First-principles data

compound, symmetry, functional, result, experiment
tetragonal BeNi4Ge, P4/mmm, r²SCAN, volumetric mass density 8.54 g/cm^3; atomization energy per atom 4.68 eV per atom; density of states at the Fermi level 0.42 per eV per atom, -
Cu2PtCl6, C2/m, HSE06, computed band gap 2.3 eV, -
orthorhombic Na2S3, Cmcm, r2SCAN+rVV10, volumetric mass density 1.82 g/cm^3; atomization energy per atom 3.06 eV per atom, -
hexagonal VC, P6_3/mmc, r²SCAN, volumetric mass density 5.88 g/cm^3; decomposition energy ΔEd (compound minus competing phases) 110 meV/atom; atomization energy per atom 6.64 eV per atom; density of states at the Fermi level 0.58 per eV per atom, "VC (Fm-3m): density = 5.77 g/cm³ (specific gravity); VC (NaCl type, Fm-3m): cohesive energy = 6.93 eV per atom"
tetragonal TaRu2Sb, I4/mmm, r²SCAN, ΔHf -0.2 eV per atom, -
orthorhombic PtNa2Se2, Cmc2_1, vdW-DF-cx, cell volume per atom 23 A^3/atom, -
cubic OsTiSrKO6, F-43m, r2SCAN+U, cell volume per atom 12 A^3/atom, -
Rb2CeO3, C2/m, r2SCAN+rVV10, computed band gap 2.5 eV, -
monoclinic Ba5As2Te2, C2/m, r²SCAN, ΔHf -1.6 eV per atom, -
orthorhombic Cu3LuS3, Cmc2_1, r²SCAN, volumetric mass density 6.34 g/cm^3; atomization energy per atom 4.49 eV per atom, "Cu3LuS3 (trigonal, P-3): density = 6.44 g/cm³ (direct density measurement)"
cubic CrMn3O6, Ia-3, r²SCAN, computed band gap 1.0 eV, -
rhombohedral LaBa3As3, R3c, HSEsol, ΔHf -1.4 eV per atom, -